DFT results

Within r²SCAN with HSE06 band edges, a film of crystalline HfRe on amorphous ZrO$_2$, interfacial oxygen 7 nm⁻² (remark: a learned potential made the glass; doubtful) is found to have a hole barrier of 4.101 eV.
Cu on amorphous SiO2 was studied in r²SCAN with HSE06 band edges (remark: a learned potential made the glass; doubtful), where its hole barrier equals 5.068 eV.
Within r²SCAN with HSE06 band edges, a film of NbPt on amorphous ZrO$_2$ (remark: a learned potential made the glass; doubtful) is found to have a hole barrier of 3.765 eV.
amorphous Ga2Ti2O7 on GaN was studied in r²SCAN with hybrid band edges (remark: a learned potential made the glass), where its hole barrier equals 0.915 eV.